DFT (r2SCAN) predicts that MgO (Fm-3m) has a B_0 of 171 GPa. In experiments on it, the bulk modulus is 160 GPa (periclase, single crystal, 298 K, adiabatic).
PET-MAD-S 1.6+D3(BJ) (machine-learned potential) predicts that GaAl4P4As (R3m, rhombohedral) has a B_0 of 79 GPa.
PET-OMat-S+D3(BJ) (machine-learned potential) predicts that Bi2Sb4Te9 (C2/m) has a B_0 of 34 GPa.
DFT-LDA gives ScInO3 (R3c, rhombohedral) a B_0 of 189 GPa.
SevenNet-0+D3(BJ) (machine-learned potential) gives Bi4Sb4S6Te5Se (Pm, monoclinic) a B_0 of 42 GPa.
SevenNet-0+D3(BJ) (machine-learned potential) predicts that Ca12Bi2PSb3O3 (Fmm2) has a B_0 of 48 GPa.
PET-OMat-S (machine-learned potential) predicts that Ta3Nb3CP5 (R32, rhombohedral) has a B_0 of 145 GPa.
PET-OMat-S (machine-learned potential) predicts that Ga2Al3P2As3 (Cm, monoclinic) has a B_0 of 70 GPa.